First-principles data

rev-vdW-DF2//r²SCAN+rVV10 run on methylated amorphous SiO2 with 2.8 Si-CH3/nm² and 1.4 OH/nm² (model of SiOCH), Si2Cl6 adsorbed, 1.45 nm² surface unit cell (remark: not checked against measurements; one patch of a glass that a learned potential made; the slab may have a lower form) finished: molecular adsorption energy (negative if bound) = -0.50 eV
ωB97M-V//ωB97X-D3(BJ) run on gaseous CoBr(CO)2, name: bromodicarbonylcobalt (remark: not checked against measurements) finished: ionization energy without geometry relaxation = 8.87 eV, adiabatic ionisation energy = 8.44 eV
DFT (r2SCAN) run on fluorite CoSi2 Σ11 (113)[1-10] symmetric tilt boundary with Sn replacing Co, solute coverage of 2.13 nm⁻² finished: nearest-neighbor Sn-Si distance (shortest) = 2.54 Å, nearest-neighbor Sn-Co distance (shortest) = 2.70 Å, normal expansion relative to the clean grain boundary = 0.33 Å
DFT-PBEsol run on tetragonal-phase Hf0.5Zr0.5O2 with space group P42/nmc, on a (101) polar-phase template at -2% epitaxial strain, in its own energetically favored orientation, one Hf16Zr16O64 quasirandom configuration (remark: the same calculation in r2SCAN+rVV10 missed its lab check) finished: average clamped static dielectric constant = 45.3, static relative permittivity perpendicular to the film plane, strain held fixed, 4-fold axis inclined about 45° to the normal = 46.7, minimum principal value of the static relative permittivity tensor at fixed strain = 18.4, intermediate principal static dielectric constant (strain-clamped) = 50.8, largest principal static εr at constant strain = 66.7